one adsorbed Ir atom at an A-type step (square, {100}-like step face) on Ir(111) / transition-state theory on PBEsol with r²SCAN+rVV10's prefactor (remark: the same calculation in r2SCAN+rVV10 missed its lab check on barriers) / intralayer hop rate per path on the terrace, 25 °C: 280000 s⁻¹ / intralayer hop rate per path on the terrace, 100 °C: 7.1e+06 s⁻¹ / intralayer hop rate per path on the terrace, 250 °C: 2.8e+08 s⁻¹ / intralayer hop rate per path on the terrace, 400 °C: 2.1e+09 s⁻¹
Sb in place of one N atom in the top plane of the TiN(100) surface, Sb shifts off the site during geometry optimization / RPBE on rescaled rev-vdW-DF2 geometries (remark: the same calculation in rev-vdW-DF2 missed its lab check on pure metals) / substitution energy (Sb taken from gaseous SbH3 minus 3/2 H2, N returned to gaseous NH3 minus 3/2 H2): -0.87 eV
dissociation of SiI₂N(CH₃)₂* into SiIN(CH₃)₂* and I* on the Si-terminated TiSi(210) surface (lattice parameters b < c < a) / harmonic transition-state theory on rev-vdW-DF2 (remark: this method missed its lab check on barriers) / log₁₀ of the forward rate constant kf (s⁻¹) at 200 °C: 11.7 / log₁₀ of the forward rate constant kf (s⁻¹) at 300 °C: 11.8 / log₁₀ of the forward rate constant kf (s⁻¹) at 400 °C: 11.9 / log10 of the backward rate constant in site⁻¹ s⁻¹ at 300 °C and unit coverages: 10.2
H/Si(100)-(2×1) at 1 ML coverage (one H on each dimerized Si), band of the Ru-C stretch of CH bonded to two C and Ru (the higher in wavenumber of 2 such; one mode per cell) at the reacting site after the step Si-H* + RuCp2 → Si-Ru(C5H5)* + CpH, lateral cell size 1.2 nm² / r²SCAN+rVV10 (remark: not checked against measurements; this method's intensities are noisy on Si and Ge, and weak ones by twofold or more; the product may have lower forms) / IIR per cell (E ⊥ surface): 0.0 km/mol
low-density a-InGaZnO₄ model with ρ = 4.75 g·cm⁻³, In atom (neighbours O at 2.09, 2.09, 2.12, 2.13 and 2.23 Å; nearest metal Ga at 2.98 Å; 2.83 Å from the defect) at interstitial H (charge 0; as H on metal; nearest metals Zn at 1.7 Å, In at 2.6 Å, In at 2.8 Å, In at 3.0 Å and Ga at 3.2 Å) / HSE06 on r²SCAN geometries (remark: a learned potential made the glass; the structure isn't a minimum in HSE06; this form is never the stable one in HSE06) / s contribution to the local spin moment in the PAW sphere: -0.002 electrons / p-projected spin density integrated over the atomic PAW sphere: -0.002 electrons / d component of the site-projected spin magnetisation (PAW sphere): 0.000 electrons
aluminum at the Σ7 (111) twist boundary in face-centered cubic copper, one segregated atom for every 1.16 nm² of boundary / DFT-PBEsol (remark: the same calculation in r2SCAN missed its lab check) / segregation energy at the most stable site, relative to a substitutional site in bulk Cu (negative = favorable segregation): -0.08 eV
H interstitial near the amorphous HfO₂/amorphous InGaZnO₄ interface, d = 1.8 Å from interface 1 into a-HfO₂, bonding: 1 O (q = +1), 1 In + 1 Zn (q = -1) / hybrid DFT (HSE06) (remark: one site in one model; its depth differs with its charge) / net magnetic moment (spin only) in charge state -1: 0.00 Bohr magnetons / nearest-neighbor distance of the H atom, to Zn, charge state -1: 1.606 Å / IAO partial charge on H (charge state -1): -0.31 e
glassy Ga₂O₃, O atom (bonded to 3 Ga; 2.59 Å from the defect) at an O vacancy holding two H (charge 0; as two H on metals; the missing O was bonded to 3 Ga; nearest metals Ga at 1.6 Å, Ga at 1.8 Å, Ga at 2.7 Å, Ga at 2.8 Å and Ga at 3.4 Å) / LAK on r²SCAN geometries (remark: such values missed their lab check; a learned potential made the glass) / C_Q (e²qQ/h) of ¹⁷O: 6.21 MHz
the gas-phase protolysis MoCp(CO)2(NO) + HCOOH → Mo(HCOO)(CO)2(NO) + CpH / transition-state theory with Eckart tunneling on ωB97M-V//ωB97X-D3(BJ) (remark: this method missed its lab check on rates) / base-10 logarithm of the high-pressure-limit probability of reaction per collision at 100 °C: -23.9 / base-10 logarithm of the high-pressure-limit probability of reaction per collision at 200 °C: -20.2 / base-10 logarithm of the high-pressure-limit probability of reaction per collision at 300 °C: -17.7 / base-10 logarithm of the high-pressure-limit probability of reaction per collision at 400 °C: -15.9
interstitial molecular O₂ in amorphous indium gallium oxide (In:Ga = 1:2), site beside a cavity, triplet O₂ when q = 0, no metal–O bond at either end, n-type limit with EF at the CBM, vs. O₂ gas / DFT (r2SCAN) (remark: a learned potential made the glass; not checked against measurements, and a related check on crystals missed; without dispersion; one site in one model) / E_form, charge state 0: 0.80 eV / E_form, charge state -1: 0.48 eV
the first transition state in the aqueous cleavage of the Si-O bond of Si(OH)3-OSiH3 (a cluster model of SiO2) by water, no further explicit waters, etchant at 1 mol/L, associative path; at this point: Si-O forms / ωB97M-V/SMD//B3LYP-D4 / Si-O Wiberg bond order (bond to the leaving group): 0.61 / IAO atomic charge at the Si centre: 1.90 e / IAO-derived partial atomic charge on the O being displaced: -1.04 e / Wiberg bond index (WBI) for the incipient Si–O bond: 0.37
amorphous In-Ga-Zn-O (In:Ga:Zn = 4:1:1), In atom (bonded to 6 O; 3.24 Å from the defect) at an O vacancy holding one H (charge +1; as H on metal; the missing O was bonded to 3 In and 1 Ga; nearest metals In at 2.2 Å, In at 2.3 Å, Zn at 2.8 Å, In at 2.8 Å and Ga at 3.3 Å) / LAK on r²SCAN geometries (remark: such values missed their lab check, which had only other elements; a learned potential made the glass) / QCC C_Q for In-115: -177 MHz
La₂Si₂O₇ with an amorphous structure, reaction La-O + HF → La-F + H-O of one molecule with one La-O bond, at one representative 2.51 Å La–O bond, attacked La coordinated by 7 O, leaving O by 1 Si and 2 La at 97° and 136° to that bond / r²SCAN+rVV10 (remark: this method missed its lab check on reaction energies; a learned potential made the glass; other bonds change too; the search is unsure in glasses with a metal; the molecule falls apart with no barrier) / ΔrG at 25 °C and gas partial pressures of 1 bar each: -0.35 eV / ΔrG at 400 °C and gas partial pressures of 1 bar each: 0.23 eV / ΔrG at 900 °C and gas partial pressures of 1 bar each: 0.98 eV
amorphous HfO₂ surface bearing 6.7 OH groups per nm², reaction O-H* + HfCp(NMe2)3 → O-Hf(C5H5)(NMe2)2* + HNMe2 (HfCp(NMe2)3 = (cyclopentadienyl)tris(dimethylamido)hafnium) at a full inhibitor layer of butyl(dimethylamino)dimethylsilane (bound by SiMe2(nBu)(NMe2) + H* → SiC6H15* + C2H7N; 2.5 per nm²), less one molecule per cell,, A = 1.19 nm², P = 10 Pa / transition-state theory on rev-vdW-DF2//r²SCAN+rVV10 (remark: not checked against measurements; one patch of a glass that a learned potential made; with estimated vibrations) / Ea(from adsorbed state, 250 °C) in the Arrhenius rate law: 1.05 eV / log10 k_fwd (k_fwd in s⁻¹, adsorbed reactant) at 250 °C: -0.8 / log10 of the back-reaction rate constant in s⁻¹ at 250 °C: 8.9 / lg of the reactive collision probability at the surface at 250 °C: -12.8
single gas-phase pair of neutral Sn and Te atoms, lowest electronic state found, head-on collision, vs. center-of-mass energy / scalar-relativistic LDA (remark: not checked against measurements) / internuclear separation at closest approach for E = 1000 eV: 0.734 Å / internuclear separation at closest approach for E = 3000 eV: 0.529 Å
amorphous Al₂O₃ surface bearing 7.2 OH groups per nm², reaction Ta(NMe2)5 → Ta(NMe2)4* + NMe2* (Ta(NMe2)5 = pentakis(dimethylamido)tantalum), A = 1.11 nm², P = 10 Pa / transition-state theory on r²SCAN+rVV10 (remark: this method missed its lab check on sticking probabilities; a higher saddle may lie on the way; a lower path may exist; crowded by its periodic images; includes a rearrangement of the surface; one patch of a glass that a learned potential made; other bonds change too; the slab has a lower form; with estimated vibrations) / log10(A / s⁻¹) for the reaction from the adsorbed state at 250 °C: 15.1 / log10 k_fwd (k_fwd in s⁻¹, adsorbed reactant) at 250 °C: -12.4
the gas-phase abstraction WF6 + CH3 → WF5 + CH3F / transition-state theory with Eckart tunneling on r²SCAN-D4//ωB97X-D3(BJ) (remark: not checked against measurements; strong spin-orbit coupling is left out) / log₁₀ of the second-order rate constant (cm³ molecule⁻¹ s⁻¹) in the infinite-pressure limit at 100 °C: -19.6 / log₁₀ of the second-order rate constant (cm³ molecule⁻¹ s⁻¹) in the infinite-pressure limit at 200 °C: -17.3 / log₁₀ of the second-order rate constant (cm³ molecule⁻¹ s⁻¹) in the infinite-pressure limit at 300 °C: -16.0 / log₁₀ of the second-order rate constant (cm³ molecule⁻¹ s⁻¹) in the infinite-pressure limit at 400 °C: -15.2
gaseous ZrCl(NMe2)2, name: chlorobis(dimethylamido)zirconium / binary-encounter-Bethe (BEB) theory on Hartree-Fock orbitals with an ωB97M-V threshold (remark: not checked against measurements; Hartree-Fock's electronic state may differ from DFT's) / rate coefficient for ionization by electron impact (Maxwell–Boltzmann distribution, k_BT_e = 2 eV): 1.5e-15 m³/s / rate coefficient for ionization by electron impact (Maxwell–Boltzmann distribution, k_BT_e = 3 eV): 7.3e-15 m³/s / rate coefficient for ionization by electron impact (Maxwell–Boltzmann distribution, k_BT_e = 5 eV): 3.7e-14 m³/s / rate coefficient for ionization by electron impact (Maxwell–Boltzmann distribution, k_BT_e = 10 eV): 1.7e-13 m³/s
180° polarization domain wall on the (010) plane of orthorhombic ZrO₂ (space group No. 29, Pca2_1), tetragonal mode keeps its sign, polar-layer registry maintained, lattice strain of 0% in a and +3% in b, normal to the polar direction / HSE06 on r²SCAN+rVV10 geometries (remark: not checked against measurements) / theoretical band gap (of a single domain, on the supercell's k-mesh): 5.44 eV / theoretical band gap (with the walls, on the supercell's k-mesh): 5.40 eV / valence band maximum referenced to the monodomain VBM: 0.04 eV / CBM relative to the single-domain CBM: 0.01 eV
BuPO3H2 adsorbed on amorphous SiO2 with 4.1 F per nm², molecular adsorption, coverage 0.69 nm⁻² / r²SCAN+rVV10 (remark: one small patch, and a learned potential made the glass; the surface is metastable, as it has a lower form) / energy cost of deforming the surface to its adsorbed geometry: 2.61 eV / distortion energy of the adsorbate, E_dist,ads: 0.58 eV / interaction energy between the distorted adsorbate and distorted surface: -4.59 eV / nonlocal correlation contribution to the adsorption energy (dispersion): -0.59 eV
coherently strained V on Ni(110) / RPBE (remark: the same calculation in r2SCAN+rVV10 missed its lab check on wetting; the program warned about an electronic state) / energy per atom to add ML 2, referenced to strain-free bulk metal: 0.15 eV / energy per atom to add ML 3, referenced to strain-free bulk metal: 0.13 eV
threefold-coordinated N with a dangling bond (bonded to three Ga) near the SiO₂/GaN(11̄00) interface, at a depth of 1.0 Å in the GaN from interface 1 / DFT (r2SCAN) (remark: one site in one model; the same calculation in HSE06 failed its lab check on Si and SiC) / Et − Ev (0/-1), GaN: 0.88 eV
gaseous Ru(Me-amd)2, name: bis(N,N'-dimethylacetamidinato)ruthenium / ωB97M-V//ωB97X-D3(BJ) (remark: not checked against measurements) / vertical ionization energy: 6.35 eV
amorphous In-Ga-Zn-O (In:Ga:Zn = 1:3:2), O atom (bonded to 3 Ga; 3.75 Å from the defect) at an O vacancy holding two H (charge 0; as two H on metals; the missing O was bonded to 2 Ga and 1 Zn; nearest metals Ga at 1.7 Å, Zn at 2.0 Å, Ga at 2.0 Å, Ga at 3.1 Å and In at 3.4 Å) / DFT (r2SCAN) (remark: not checked against measurements; a learned potential made the glass; with the core hole its sign may differ) / O 1s XPS binding energy shift (initial-state approximation) referenced to the mean of all O sites in the defect-free film: 0.45 eV / O 1s binding energy shift without final-state effects, relative to the same atom in the absence of the defect: -0.03 eV
LiRhAl₂ in Fm3̄m, cubic, monocrystalline with (111) top facet, current flow in the plane of that facet and normal to [101̄], zero surface specularity / r²SCAN + a Boltzmann size-effect model (remark: not checked against measurements; its bulk resistivity comes from a calculation that missed its lab check) / film resistivity ρ at t = 5 nm, T = 295 K: 17.0 μΩ cm / film resistivity ρ at t = 10 nm, T = 295 K: 12.7 μΩ cm / film resistivity ρ at t = 20 nm, T = 295 K: 10.5 μΩ cm
gas-phase dissociation RuMeF⁻ → RuF⁻ + CH3 / ωB97M-V//ωB97X-D3(BJ) (remark: not checked against measurements; a structure keeps a stray imaginary mode) / 0 K dissociation energy: 3.07 eV
gaseous InCl(OEt), name: chloro(ethoxo)indium / binary-encounter-Bethe (BEB) theory on Hartree-Fock orbitals with an ωB97M-V threshold (remark: not checked against measurements) / rate coefficient for ionization by electron impact (Maxwell–Boltzmann distribution, k_BT_e = 2 eV): 3.2e-16 m³/s / rate coefficient for ionization by electron impact (Maxwell–Boltzmann distribution, k_BT_e = 3 eV): 2.6e-15 m³/s / rate coefficient for ionization by electron impact (Maxwell–Boltzmann distribution, k_BT_e = 5 eV): 1.7e-14 m³/s / rate coefficient for ionization by electron impact (Maxwell–Boltzmann distribution, k_BT_e = 10 eV): 9e-14 m³/s
step in which adsorbed CH₃C(CH)C(CH₂)(CH₃)O and adsorbed O react to give adsorbed CH₃C(C)C(CH₂)(CH₃)O and adsorbed OH on Ru(0001) / r²SCAN+rVV10//rev-vdW-DF2 (remark: the same calculation in rev-vdW-DF2 missed its lab check) / Ea relative to separately adsorbed reactants: 1.49 eV
reaction 2 [IrCl3]2(g) + 18 SiH2I2(g) → Ir4Si5(s) + 9 SiI4(g) + 4 SiHCl3(g) + 16 H2(g) / rev-vdW-DF2 (remark: this method missed its lab check, putting depositions too far uphill) / ΔEel for the reaction: -24.07 eV / reaction free energy ΔG(T = 200 °C, pi = 1 bar for each gas): -27.32 eV / reaction free energy ΔG(T = 300 °C, pi = 1 bar for each gas): -27.89 eV / reaction free energy ΔG(T = 400 °C, pi = 1 bar for each gas): -28.50 eV
hydrolytic Si–N scission by the acid H₃O⁺(aq) in a Si(NH₂)₂F-NH₂ cluster representing silicon nitride, +3 explicit H2O, 1 M etchant, associative route, 2nd alternative to the lowest route found / ωB97M-V/C-PCM//B3LYP-D4 (remark: this method missed its lab check; ωB97M-V's Si-N barriers are far below those from measured etch rates) / effective activation Gibbs energy at 25 °C (maximum rise above the lowest preceding minimum, reactants included): 48.1 kJ mol⁻¹
amorphous In-Ga-Zn-O (In:Ga:Zn = 2:1:1), Ga atom (bonded to 5 O; 3.89 Å from the defect) at an O vacancy holding two H (charge 0; as two H on metals; the missing O was bonded to 3 In and 1 Zn; nearest metals In at 2.0 Å, In at 2.2 Å, In at 2.3 Å, Zn at 3.1 Å and Ga at 3.6 Å) / HSE06 on r²SCAN geometries (remark: such values missed their lab check; a learned potential made the glass) / ⁷¹Ga NMR quadrupolar coupling parameter C_Q: 19.0 MHz
coherently strained V on Re(0001), 2 monolayers / r²SCAN+rVV10 / electronic work function (EWF): 4.24 eV / minimum first-layer–substrate Re distance: 2.56 Å / average Bader charge of the first-layer atoms: 0.45 e / unsigned Hirshfeld spin moment per atom in the outermost layer: 1.31 Bohr magnetons / d-band centre of the outermost atomic layer, referenced to the Fermi energy: 0.68 eV